- Lu2MoO6 (C2/c): HSE06 calculated band gap 3.19 eV